Calculated properties

SiHI2/CoSi(100) (Co/Si termination, acac precoverage 2.6 × 10¹⁴ cm⁻²) (1.56 nm² cell, acac: acetylacetonate) was studied in r2SCAN+rVV10//rev-vdW-DF2 (remark: the same calculation in rev-vdW-DF2 missed its lab check on clean surfaces; the slab's lower magnetic state isn't used; the clean surface's cell may differ in width), where its adsorption energy difference from the bare surface (positive if weaker) equals 1.53 eV.
A surface Cu atom (bonded to H and O, and to 2 Si of the adsorbate; 0.1 Å below the adsorbate-free surface's top heavy atom) beside reacted Si2H6 (split into SiH3 (on Cu and O) and SiH3 (on Cu)) on pristine Cu2O(111) (coverage = 0.81/nm2) was studied in r2SCAN+rVV10 (remark: another termination may be more stable; the surface is metastable, as it has a lower form; includes a rearrangement of the slab; other products may be lower), where its bond distance R(Cu–H) equals 1.82 Å, its bond distance R(Cu–O) equals 1.92 Å, its d_min(Cu_surf–Si_ads) equals 2.34 Å and its distance from Cu to its farthest bonded Si neighbour in the adsorbate equals 2.75 Å.
[TiCl3(OH)(H2O)2]- in aqueous media (geometry: octahedral, multiplicity: 2) was studied in B3LYP-D4/C-PCM with no outer waters, where its length of the shortest Ti–Cl bond equals 2.438 Å, its maximum Ti–Cl bond length equals 2.482 Å, its bond length R(Ti–OH) equals 1.858 Å, its shortest Ti–Ow bond distance equals 2.191 Å and its longest Ti–OH2 bond length equals 2.255 Å.
Within ωB97X-D3(BJ), the transition state for the gas-phase protolysis reaction TaBr2I3 + HI → TaBrI4 + HBr (S = 0 pathway) is found to have a r_Ta–Br (breaking bond) of 2.70 Å, an order of the breaking tantalum-bromine bond from Mayer analysis of 0.66, a r_H–I (breaking bond) of 1.84 Å, an order of the breaking hydrogen-iodine bond from Mayer analysis of 0.51, a forming Ta–I bond length of 2.91 Å and a Mayer's bond order for the nascent tantalum-iodine bond of 0.66.
Within HISS, H_i defect in amorphous In-Al-Zn oxide, cation ratio In:Al:Zn = 3:1:2 (N = 154 atoms, sample 1) (remark: a learned potential made the glass; the activation energy is too high, to judge by measurements on In-Ga-Zn oxides) is found to have a percolation barrier for migration, referenced to the deepest site, charge +1 of 1.50 eV.
Within PBEsol, a single In atom adsorbed at a close-packed step of Cu(100) is found to have an adatom energy at the step bottom relative to the terrace of -0.387 eV.
Within HSE06, fluorine substituting for carbon neighboring magnesium substituting for silicon (FC–MgSi) in 4H-SiC (4H polytype, charge 0, spin 1/2, on the hexagonal site of C and the quasi-cubic site of Si, about C1 symmetry, nucleus: Si with 4 C at 1.87 to 1.89 Å, 2.92 Å from the atom with the most spin) (remark: this charge is never the stable one; the isotropic part lacks core polarization) is found to have a ²⁹Si A-tensor principal component of least magnitude of -26.2 MHz, a ²⁹Si A-tensor principal component of second-largest magnitude of -27.3 MHz and a ²⁹Si HF tensor principal value Aii (largest in magnitude) of -34.3 MHz.
Within r2SCAN ΔSCF, lanthanum substituting for zirconium neighboring tantalum substituting for hafnium (LaZr–TaHf) in HfZrO4 (Pc, monoclinic) (polar orthorhombic phase, Hf and Zr in alternate (001) planes, charge 0, atom: Ta with 7 O at 1.93 to 2.30 Å, part of the defect) (remark: such values missed their lab check, which had only other elements; the frozen core may make Ta's shifts 10 to 20% too large) is found to have a Ta 4f core-level shift with respect to Ta_Hf in the +1 charge state of -0.28 eV, an initial-state term of ΔEB(Ta 4f) (reference: Ta on the Hf site, defect charge +1) of -0.30 eV and a final-state component of the Ta 4f CLS (vs. Ta_Hf with q = +1) of 0.02 eV.
the decomposition of surface-bound HCOOH to surface-bound HCOO and H on Rh(111) with 3.0 coadsorbed CH2CHCH2 per nm² (slab cell with a surface area of 1.01 nm²) was studied in rev-vdW-DF2 (remark: this method missed its lab check on clean surfaces' barriers; any barrier to entering the layer is left out), where its apparent activation barrier, referenced to the gas-phase reactant equals -0.43 eV.
Within rev-vdW-DF2 on r2SCAN+rVV10 geometries, one N2 molecule in amorphous Al3O3N (at one cell's bottleneck, in a ring of 6 Al and 6 O atoms, centred 0.77 Å from the nearest atom of the undisturbed glass, closest contact N to Al 1.92 Å) (remark: not checked against measurements; a learned potential made the glass; bonds of the glass change; for the intact gas, which may also react with the glass; a lower path may be missing) is found to have an energy barrier for permeation from the gas phase to the highest saddle point on the most favourable path through the glass of 4.61 eV and a diffusion energy barrier ΔE_diff (top of the easiest pathway through the glass, with the lowest-energy site as zero) of 3.44 eV.
The bismuth–vacancy pair (BiGe–VGe) in Ge (at the measured lattice, charge 0, spin 1/2, about Cs symmetry, nucleus: Bi with 3 Ge at 2.76 to 2.77 Å, part of the defect, 3.28 Å from the atom with the most spin) was studied in DD-PBE0 on HSE06 geometries (remark: probably depends on the cell's size; sensitive to the k-mesh; rough, as it's sensitive to the k-mesh; the isotropic part lacks core polarization), where its isotropic ²⁰⁹Bi hyperfine coupling a equals 15.7 MHz and its b for ²⁰⁹Bi (A∥ = a + 2b) equals 4.82 MHz.
An additional atom of ruthenium in NbB2 (P6/mmm, hexagonal) (on a B site, having kicked out the B atom) was studied in r2SCAN, where its atomic magnetic moment of ruthenium equals 0 μB, its V_rel equals 23.5 Å3 and its minimum Ru-B distance equals 1.99 Å.
A Ga atom (bonded to 4 O; 3.56 Å from the defect) at interstitial H (charge -1; as H on metal; nearest metals Ga at 1.5 Å, In at 2.3 Å, Ga at 3.2 Å, In at 3.3 Å and Ga at 3.3 Å) in amorphous In-Ga oxide (In:Ga = 1:1) was studied in r2SCAN (remark: not checked against measurements; a learned potential made the glass; usually not the lowest form at this charge; without the cell's charged background, about 0.2 eV higher per unit of positive charge; with the core hole its sign may differ), where its Ga 1s XPS binding energy shift (initial-state approximation) referenced to the mean of all Ga sites in the defect-free film equals -0.04 eV and its initial-state contribution to the Ga 1s binding energy shift, referenced to the same atom with no defect present equals -0.37 eV.
Within r2SCAN+rVV10, polar orthorhombic HfO2 (space group Pca2_1) with 3.12% of the cations replaced by Si and 3.12% by Sn (zero external stress, one special quasi-random Hf30SiSnO64 cell, domain-wall-free switching with interchange of the spacer and polar layers) (remark: another path to the same state is lower) is found to have an average volume per cation in the transition-state structure of 34.74 Å3 and a calculated VBM–CBM gap (at the transition state) of 5.02 eV.
An O atom (bonded to 2 In and 2 Ga; 3.71 Å from the defect) at an O vacancy holding two H (charge 0; as two H on metals; the missing O was bonded to 2 In and 1 Ga; nearest metals Ga at 2.0 Å, In at 2.0 Å, In at 2.2 Å, Ga at 3.2 Å and Ga at 3.4 Å) in amorphous multicomponent oxide with In, Ga and Zn cations in a mole ratio of 3:2:1 was studied in LAK on r2SCAN geometries (remark: such values missed their lab check; a learned potential made the glass), where its ¹⁷O quadrupole coupling constant (C_Q) equals -1.99 MHz.
Within r2SCAN, an O atom (bonded to 2 In and 2 Ga; 3.16 Å from the defect) at an O vacancy holding one H (charge +1; as H on metal; the missing O was bonded to 3 Ga; nearest metals Ga at 1.6 Å, Ga at 2.8 Å, Ga at 2.9 Å, In at 3.1 Å and Ga at 3.5 Å) in amorphous In-Ga-O with In:Ga = 1:2 (remark: such values missed their lab check; a learned potential made the glass; the sign means little, as η is near 1) is found to have a ¹⁷O quadrupole coupling constant (C_Q) of 1.78 MHz and a quadrupole asymmetry parameter η of 0.94.
the aqueous equilibrium [La(C6H4O2)(H2O)6]⁺ + C6H4O2²⁻ ⇌ [La(C6H4O2)2(H2O)5]⁻ + H2O (ligand, in any protonation state: catecholate) was studied in r2SCAN-D4/SMD//B3LYP-D4 with 12 explicit outer waters (remark: the same calculation in ωB97M-V/SMD missed its lab check; the method's mean absolute error on like measurements is 2.9 log units), where its decadic logarithm of the complexation constant at 25 °C equals 6.4.
Within ωB97M-V/SMD//B3LYP-D4, the aqueous cleavage of the B-N bond of B(NH2)(OH)-NHB(NH2)2 (a cluster model of boron nitride) by H3PO4 (3 further explicit waters, etchant at 1 mol/L, associative path) (remark: this method missed its lab check; probably overstates the barrier, as another protonated group would leave first) is found to have a gas-phase electronic contribution to ΔG‡ at 25 °C of 12.9 kJ mol⁻¹, a continuum solvation component of the Gibbs free energy barrier at 25 °C of 43.7 kJ mol⁻¹, a zero-point energy contribution to the Gibbs free energy of activation at 25 °C of -7.8 kJ mol⁻¹, a ΔH‡_thermal (25 °C, excl. ZPE) of -0.1 kJ mol⁻¹ and a −TΔS contribution to ΔG‡ at 25 °C of -0.3 kJ mol⁻¹.
Scandium substituting for aluminum neighboring a nitrogen interstitial (Sc_Al–N_i) in AlN (charge +1, spin 1, about Cs symmetry, nucleus: N with 1 N at 1.26 Å, 1 Al at 1.83 Å and 1 Sc at 2.14 Å, part of the defect and with the most spin) was studied in PBEsol on HSE06 geometries, where its isotropic part of the nitrogen-14 hyperfine tensor equals 6.65 MHz, its ¹⁴N dipolar HFCC A_dip (A∥ = A_iso + 2A_dip) equals -11.4 MHz, its ¹⁴N nuclear quadrupole coupling constant equals -0.71 MHz and its Voronoi atomic spin population ρ equals 0.837 electrons.
Within r2SCAN+rVV10, an O atom (bonded to O, and to In of the surface) of intact adsorbed O2 on bare InP(110) (coverage 0.68 per nm²) (remark: a bond of the surface opens) is found to have an oxygen–oxygen bond length of 1.55 Å, an O–In bond length to the surface of 2.14 Å and a height relative to the topmost heavy atom of the surface before adsorption of -1.1 Å.
Phosphorus substituting for silicon (PSi) in Si2N2O (Cmc21, orthorhombic) (C1 geometry, q = -1) was studied in RPBE at r2SCAN's lattice, where its P-O bond distance at the defect site equals 1.625 Å.
Nitrogen substituting for oxygen neighboring nitrogen substituting for oxygen (NO–NO) in o-HfO2 (Pca21, orthorhombic) (charge +3, spin 1/2, on the O site with 3 Hf at a mean 2.10 Å and the O site with 4 Hf at a mean 2.18 Å, about C1 symmetry, nucleus: O with 4 Hf at 2.14 to 2.28 Å, 4.39 Å from the atom with the most spin) was studied in PBEsol on HSE06 geometries (remark: the electron may be partly the host's own), where its isotropic ¹⁷O hyperfine constant A_iso equals -3.03 MHz, its axial component of the ¹⁷O hyperfine tensor, (A∥ − A_iso)/2 equals -1.57 MHz and its Voronoi atomic spin population ρ equals 0.010 electrons.
gaseous ZnEt(OSiH3) (name: ethyl(siloxo)zinc) was studied in binary-encounter-Bethe (BEB) theory on Hartree-Fock orbitals with an ωB97M-V threshold (remark: this method missed its lab check), where its peak value of the total electron ionisation cross-section Q_ion equals 13.2 Å².
the reaction Mo(CH2CHCH2)Cp(CO)2* → Mo(CH2CHCH)Cp(CO)2* + H* on Mo(110) precovered with 11.4 O per nm² (slab cell with a surface area of 1.75 nm²) was studied in harmonic transition-state theory on r2SCAN+rVV10//rev-vdW-DF2 (remark: the same calculation in rev-vdW-DF2 missed its lab check on clean surfaces' barriers; the layer has a lower arrangement that the search missed; the layer rearranges into a higher form than its reference, and a lower one may exist; may be too fast, as any rise to the separated fragments isn't counted), where its decadic logarithm of the reactive sticking coefficient at 300 °C in the absence of blocking by the layer equals 0.0.